Calculated properties

At the r²SCAN+rVV10 level, a bilayer of MoSiGeN4 (N-Si-N-Mo-N-Ge-N from the bottom) on MoSiGeN4 (N-Ge-N-Mo-N-Si-N from the bottom) with its upper layer shifted 7/12 of the cell's long diagonal from AbBcBbA AcCbCcA stacking (sites lettered from the bottom, anions in capitals, AbBcBbA BaAcAaB is at 1/3) (remark: not checked against measurements) shows an energy relative to AbBcBbA BaAcAaB stacking of 49.65 meV per unit cell and an interlayer spacing between the facing atomic planes of 3.129 Å.